Calculations on rhombohedral Lu<sub>6</sub>TeO<sub>12</sub> in R-3, No. 148 with MACE-MPA-0+D3(BJ) (machine-learned potential) yield a formation energy per atom of -3.47 eV atom⁻¹.

With r2SCAN meta-GGA, we obtain for W substituting for Zr in ZrNi4P2 in P42/mnm (1 in 4) a substitution energy E<sub>sub</sub> of 3.51 eV.

Calculations on the (110) surface plane of tetragonal Sc<sub>5</sub>Se<sub>4</sub>S in I4/m, No. 87 (12.0 Å film) with r2SCAN+SOC yield a density of states N(E) averaged over approximately E<sub>F</sub> ± 0.2 eV of 0.486 states/eV per atom.

With DFT (PBEsol), we obtain for the (11-20) surface plane of hexagonal Sn<sub>2</sub>CuCo in P-6m2, No. 187 (6.0 Å film) a magnetic moment per atom of 0.11 μB/atom.

Calculations on tetragonal Mo<sub>13</sub>NbTa<sub>2</sub> in P4/mmm, No. 123 with DFT (PBEsol) (remark: doubtful) yield a density of states N(E) averaged over approximately E<sub>F</sub> ± 0.4 eV of 0.477 states/eV per atom.

Calculations on Ag<sub>Al</sub> (site 1 of 3) in orthorhombic aluminium tetraoxycarbide in Cmc2<sub>1</sub>, No. 36 (1 in 24) with HSE06 hybrid DFT yield a calculated largest gap near E<sub>F</sub> of 3.302 eV and a calculated gap between the highest occupied and lowest unoccupied levels of 1.525 eV.

Calculations on neutral Vac<sub>Y</sub> in rhombohedral Ir<sub>3</sub>VY<sub>2</sub> in R-3m, No. 166 (24-atom cell) with HSE06 hybrid DFT yield a density of states N(E) averaged over approximately E<sub>F</sub> ± 0.4 eV of 0.473 states/eV per atom.

Calculations on an atomically thin sheet of monoclinic Mo<sub>3</sub>W<sub>2</sub>Se<sub>10</sub> in Cm, No. 8 (2 layers) with DFT-LDA (remark: doubtful) yield an ionization energy of 5.31 eV.

With SG4, we obtain for tetragonal CuThAsO in P4/nmm, No. 129 (remark: without LO-TO splitting) a maximum zone-center phonon frequency (no LO-TO splitting) of 439 cm⁻¹.

With TM, we obtain for the (10-11) surface of Pt in P63/mmc (8.6 Å film) (remark: doubtful: it includes the strain energy of another functional's geometry) a γ<sub>surf</sub> of 2.12 J m-2. When Pt (Fm-3m) is measured, the mean surface energy is 2.28 J/m² (at the melting point).

With r2SCAN meta-GGA, we obtain for neutral O<sub>i</sub> in hexagonal Ir<sub>2</sub>B<sub>3</sub> in P6<sub>3</sub>/mmc, No. 194 (70-atom cell) (remark: doubtful: the cell, or its vacuum, may be too small for this result) a maximum atomic displacement in the host lattice of 0.739 angstrom.

With HISS, we obtain for a film with its surfaces parallel to the (001) planes of Co<sub>4</sub>Fe<sub>3</sub> (about 10 Å thick ({100} on the underlying cubic axes)) a work function φ of 4.09 eV.

With AK13, we obtain for monoclinic CrScNa<sub>2</sub>O<sub>4</sub> in P2/m, No. 10 a largest atomic spin magnetic moment of 2.955 μB.

With HSE06 hybrid DFT, we obtain for neutral Au<sub>Si</sub> in hexagonal AuLaSi in P6<sub>3</sub>mc, No. 186 (24-atom cell) a density of states N(E) averaged over approximately E<sub>F</sub> ± 0.4 eV of 0.421 states/eV per atom.

With r2SCAN+SOC, we obtain for Y3Co2Sn3 in P-1 a density of states N(E) averaged over approximately E<sub>F</sub> ± 0.4 eV of 0.608 states/eV per atom.

With HSE06 hybrid DFT, we obtain for Sn<sub>Fe</sub> in monoclinic magnesium ferrite in P2/m, No. 10 (1 in 8) (remark: doubtful: it includes the strain energy of another functional's geometry) a substitution energy E<sub>sub</sub> of 1.78 eV.

With r2SCAN meta-GGA, we obtain for the (001) surface plane of NaCl-type thorium nitride (7.7 Å film) a density of states N(E) averaged over approximately E<sub>F</sub> ± 0.2 eV of 0.343 states/eV per atom.

With EAM (force field), we obtain for the (100) surface of Zr2Co2Au in P4/mbm (10.4 Å film) a γ<sub>surf</sub> of 1.73 J m-2.

With HSE06 hybrid DFT, we obtain for the (110) surface of Li2O in Fm-3m (8.1 Å film) a calculated E<sub>g</sub> (direct) of 4.720 eV.

With TASK, we obtain for Mg2FeTaO6 in R3 (remark: not the ground state) a largest atomic spin magnetic moment of 4.189 μB.

Calculations on NaLi3C2O6 in P-3m1 with DFT (PBEsol) yield a formation energy per atom of -1.76 eV atom⁻¹.

Calculations on a neutral Yb-on-Zn antisite (site 2 of 3) in YbZn11 in I41/amd (24-atom cell, Yb-rich) with HSE06 hybrid DFT (remark: doubtful: it includes the strain energy of another functional's geometry) yield a ΔE<sub>f</sub> of 2.81 eV.

Calculations on cubic cadmium peroxide with GAM yield a calculated largest gap near E<sub>F</sub> of 1.387 eV and a calculated gap between the highest occupied and lowest unoccupied levels of 1.387 eV.

With TM, we obtain for the (100) surface of SrCa2Zn2 in I4/mmm (7.4 Å film) a density of states N(E) averaged over approximately E<sub>F</sub> ± 0.2 eV of 0.837 states/eV per atom.